First-principles data

When MoS2 (P63/mmc) (2H polytype, pure shear stress on the (0001) plane in the [1-100] direction) is calculated with r2SCAN+rVV10, the separation of the molybdenum–sulfur neighbours most extended by the load when sheared to 0% strain is 2.404 Å, the separation of the molybdenum–sulfur neighbours most extended by the load when sheared to 1.4% strain is 2.404 Å, the separation of the molybdenum–sulfur neighbours most extended by the load when sheared to 2.4% strain is 2.405 Å, the separation of the molybdenum–sulfur neighbours most extended by the load when sheared to 3% strain is 2.405 Å, the separation of the molybdenum–sulfur neighbours most extended by the load when sheared to 3.5% strain is 2.405 Å and the separation of the molybdenum–sulfur neighbours most extended by the load when sheared to 4.4% strain is 2.405 Å.